{"formula": "substitutional Co (Si site) at the (011) twin boundary of NiSi in the MnP structure", "case": "solute concentration per unit boundary area: 3.01 nm⁻²", "xc": "DFT-LDA", "remark": "the solute's site lies off the boundary plane", "cobalt solute magnetic moment [μB]": 1.52}
{"formula": "cobalt incorporated on aluminum sites at the Σ9 symmetric tilt GB (plane (221), rotation axis [1-10]) in CsCl-type NiAl", "case": "solute concentration per unit boundary area: 1.35 nm⁻²", "xc": "DFT-LDA", "remark": "a lower structure may exist", "cobalt solute magnetic moment [μB]": 0.98}